Compound  Symmetry  System  Theory  Remark  Result
NaLiNb2O6  R3  Mg substituting for Li, 1 in 4  GGA-PBEsol  -  length of lattice vector a 5.333 Å; unit cell dimension c 13.79 Å; mean dopant–neighbour distance over the 6 closest atoms 2.152 Å; change in cell volume per atom -0.197 %
ordered Sn0.25Si0.25Ge0.5  No. 160  boron dopant on a silicon site (site 2 of 2), on 1 of 8 sublattice sites  DFT-LDA  -  density of electronic states g(E) within roughly 0.4 eV on either side of the Fermi level 0.097 states/eV per atom
Na4TiP2O9  No. 67  cadmium dopant on a sodium site (site 1 of 3), on 1 of 8 sublattice sites  GGA-PBEsol  -  calculated largest Eg near the Fermi energy 3.494 eV; calculated HOMO-LUMO gap 0.000 eV
Cu4Al3  No. 12  (100) surface plane, t_film = 4.2 Å  PW91  doubtful: it includes the strain energy of another functional's geometry  surface energy per unit area 1.56 J m-2
Tl2BiSbSe4  No. 12  (010) surface plane, t_film = 10.5 Å  GGA-PBEsol  -  calculated band gap 0.00 eV
BaCu2PAs  No. 107  (100) surface plane, t_film = 8.2 Å  WC  doubtful: it includes the strain energy of another functional's geometry  surface energy per unit area 0.71 J m-2
Ca2Pb3SnSb2  No. 115  -  GGA-PBE  doubtful: the cell and its end members may not have kept one structure  ΔH_mix relative to Ca2Pb3Sn3 (P-4m2) and Ca2Pb3Sb3 (P-4m2) -3.707 meV per atom
In2AlSb3  No. 119  (100) surface plane, t_film = 4.6 Å  PBEsol+D3(BJ)  -  surface energy per unit area 0.66 J m-2